First-principles data

monoclinic Li2ZnSiGeO6 (P2) / PBE / mean distance from Ge to its 4 nearest neighbours: 1.763 Å / mean distance from Si to its 4 nearest neighbours: 1.644 Å
monoclinic ordered Sn0.5Ge0.5O2 (C2) / PBE / mean distance from Ge to its 4 nearest neighbours: 1.772 Å
orthorhombic ordered Si0.5Ge0.5O2 (C222_1) / PBEsol / mean distance from Ge to its 4 nearest neighbours: 1.742 Å
orthorhombic Mg2Zn2SiGeO8 (Imm2) / PBEsol / mean distance from Ge to its 4 nearest neighbours: 1.780 Å
thortveitite-type Sc2Ge2O7 / PBE / mean distance from Ge to its 4 nearest neighbours: 1.770 Å
SnGe2 (Cm) / PBEsol / mean distance from Ge to its 4 nearest neighbours: 2.559 Å
LuScGe2O7 (C2) / PBEsol / mean distance from Ge to its 4 nearest neighbours: 1.760 Å
monoclinic HfGeSi4N8 (Pm) / PBEsol / mean distance from Ge to its 4 nearest neighbours: 1.844 Å / mean distance from Hf to its 4 nearest neighbours: 1.977 Å
monoclinic Li2ZnGe2O6 (P2) / PBE / mean distance from Ge to its 4 nearest neighbours: 1.771 Å
monoclinic Sn2Si6Ge5C3 (C2) / PBE / mean distance from Ge to its 4 nearest neighbours: 2.444 Å / mean distance from C to its 4 nearest neighbours: 2.111 Å
GeSiN2O (Cm) / PBE / mean distance from Ge to its 4 nearest neighbours: 1.837 Å
monoclinic Si8GeC7 (Pm) / PBE / mean distance from Ge to its 4 nearest neighbours: 2.054 Å / mean distance from C to its 4 nearest neighbours: 1.922 Å
Sn2GeSiO8 (C2) / PBE / mean distance from Ge to its 4 nearest neighbours: 1.771 Å / mean distance from Sn to its 4 nearest neighbours: 1.965 Å
SiGe (Cm) / PBEsol / mean distance from Ge to its 4 nearest neighbours: 2.423 Å
monoclinic ordered Sn0.125Ge0.125Si0.75 (Cm) / r²SCAN / mean distance from Ge to its 4 nearest neighbours: 2.458 Å / mean distance from Sn to its 4 nearest neighbours: 2.572 Å
triclinic Sn3Si2GeO12 (P1) / PBE / mean distance from Ge to its 4 nearest neighbours: 1.771 Å
monoclinic Ba2SiGeO6 (P2_1) / PBEsol / mean distance from Ge to its 4 nearest neighbours: 1.767 Å / mean distance from Si to its 4 nearest neighbours: 1.645 Å
orthorhombic CoNi2Si4Ge2 (Imm2) / PBE / mean distance from Ge to its 4 nearest neighbours: 2.403 Å
Sn4Si3Ge (Cm) / PBE / mean distance from Ge to its 4 nearest neighbours: 2.590 Å / mean distance from Si to its 4 nearest neighbours: 2.566 Å
triclinic SiGe3N4O2 (P1) / LDA / mean distance from Ge to its 4 nearest neighbours: 1.801 Å
triclinic ScInSiGeO7 (P1) / PBEsol (remark: doubtful) / mean distance from Ge to its 4 nearest neighbours: 1.754 Å
monoclinic ordered Sn0.6Si0.2Ge0.2 (Pm) / r²SCAN / mean distance from Ge to its 4 nearest neighbours: 2.638 Å / mean distance from Si to its 4 nearest neighbours: 2.606 Å
SnSi2GeO8 (P1) / r²SCAN / mean distance from Ge to its 4 nearest neighbours: 1.743 Å
monoclinic Sn2GeN4 (P2_1/m) / r²SCAN / mean distance from Ge to its 4 nearest neighbours: 1.869 Å / mean distance from Sn to its 4 nearest neighbours: 2.026 Å
monoclinic GeC2Si3N8 (Pm) / r²SCAN / mean distance from Ge to its 4 nearest neighbours: 1.829 Å / mean distance from C to its 4 nearest neighbours: 1.545 Å
monoclinic Be4Si3GeAs4P4 (Cm) / PBE / mean distance from Ge to its 4 nearest neighbours: 2.420 Å / mean distance from Si to its 4 nearest neighbours: 2.349 Å